DFT results

r²SCAN run on cubic Ru2VGa (Fm-3m) finished: r2SCAN electron-phonon resistivity at 300 K in the lowest-resistivity direction = 24.29 micro-ohm cm, r2SCAN electrical resistivity anisotropy ratio (max/min) = 1, phonon-limited resistivity at 77 K from the Ziman formula (r2SCAN) = 2.84 micro-ohm cm, r2SCAN phonon-limited TCR at 300 K = 0.38 % per K, Drude momentum relaxation time at T = 300 K calculated with r²SCAN = 44.2 fs, r2SCAN plasma frequency = 2.13 eV
r²SCAN run on tetragonal RbY2H6 (I4/mmm) finished: r2SCAN electron-phonon resistivity at 300 K in the lowest-resistivity direction = 35.19 micro-ohm cm, r2SCAN electrical resistivity anisotropy ratio (max/min) = 1.52, phonon-limited resistivity at 77 K from the Ziman formula (r2SCAN) = 5.85 micro-ohm cm, r2SCAN phonon-limited TCR at 300 K = 0.441 % per K, Drude momentum relaxation time at T = 300 K calculated with r²SCAN = 14.1 fs, r2SCAN plasma frequency = 2.96 eV
r²SCAN run on hexagonal LiB (P6_3/mmc) finished: r2SCAN electron-phonon resistivity at 300 K in the lowest-resistivity direction = 4.52 micro-ohm cm, r2SCAN electrical resistivity anisotropy ratio (max/min) = 10.07, resistivity due to phonon scattering at 77 K, calculated with Ziman's formula = 1.10 micro-ohm cm, r2SCAN phonon-limited TCR at 300 K = 0.43 % per K, Drude momentum relaxation time at T = 300 K calculated with r²SCAN = 17.8 fs, r2SCAN plasma frequency = 4.93 eV
r²SCAN run on LaZn3Ga (I4mm) finished: r2SCAN electron-phonon resistivity at 300 K in the lowest-resistivity direction = 16.94 micro-ohm cm, r2SCAN electrical resistivity anisotropy ratio (max/min) = 1.02, phonon-limited resistivity at 77 K from the Ziman formula (r2SCAN) = 3.25 micro-ohm cm, r2SCAN phonon-limited TCR at 300 K = 0.35 % per K, Drude momentum relaxation time at T = 300 K calculated with r²SCAN = 9.9 fs, r2SCAN plasma frequency = 5.39 eV
r²SCAN run on Cr3Si-type Nb3Sb finished: r2SCAN electron-phonon resistivity at 300 K in the lowest-resistivity direction = 75.21 micro-ohm cm
r²SCAN run on hexagonal Ti3Co3B2P (P-62m) finished: r2SCAN electron-phonon resistivity at 300 K in the lowest-resistivity direction = 9.57 micro-ohm cm, r2SCAN electrical resistivity anisotropy ratio (max/min) = 18.06, phonon-limited resistivity at 77 K from the Ziman formula (r2SCAN) = 2.53 micro-ohm cm, temperature coefficient of resistivity (TCR) due to electron-phonon scattering at 300 K = 0.41 % per K, Drude momentum relaxation time at T = 300 K calculated with r²SCAN = 22.5 fs, r2SCAN plasma frequency = 2.90 eV
r²SCAN run on Sc5N4S (R-3m) finished: r2SCAN electron-phonon resistivity at 300 K in the lowest-resistivity direction = 21.88 micro-ohm cm, r2SCAN electrical resistivity anisotropy ratio (max/min) = 2.42, phonon-limited resistivity at 77 K from the Ziman formula (r2SCAN) = 1.12 micro-ohm cm, r2SCAN phonon-limited TCR at 300 K = 0.486 % per K, Drude momentum relaxation time at T = 300 K calculated with r²SCAN = 15.1 fs, r2SCAN plasma frequency = 3.45 eV
r²SCAN run on AlB2-type TaB2 (P6/mmm) finished: r2SCAN electron-phonon resistivity at 300 K in the lowest-resistivity direction = 11.80 micro-ohm cm, r2SCAN electrical resistivity anisotropy ratio (max/min) = 1, phonon-limited resistivity at 77 K from the Ziman formula (r2SCAN) = 1.82 micro-ohm cm, temperature coefficient of resistivity (TCR) due to electron-phonon scattering at 300 K = 0.41 % per K, Drude momentum relaxation time at T = 300 K calculated with r²SCAN = 4.7 fs, r2SCAN plasma frequency = 9.34 eV
r²SCAN run on orthorhombic ZrGa2 (Cmmm) finished: r2SCAN electron-phonon resistivity at 300 K in the lowest-resistivity direction = 16.70 micro-ohm cm
r²SCAN run on tetragonal NbBeB (I4_1md) finished: r2SCAN electron-phonon resistivity at 300 K in the lowest-resistivity direction = 10.38 micro-ohm cm
r²SCAN run on L12 LaSn3 finished: r2SCAN electron-phonon resistivity at 300 K in the lowest-resistivity direction = 26.55 micro-ohm cm
r²SCAN run on cubic ScIr3B (Pm-3m) finished: r2SCAN electron-phonon resistivity at 300 K in the lowest-resistivity direction = 28.22 micro-ohm cm, r2SCAN electrical resistivity anisotropy ratio (max/min) = 1, phonon-limited resistivity at 77 K from the Ziman formula (r2SCAN) = 5.47 micro-ohm cm, r2SCAN phonon-limited TCR at 300 K = 0.352 % per K, Drude momentum relaxation time at T = 300 K calculated with r²SCAN = 10.4 fs, r2SCAN plasma frequency = 4.08 eV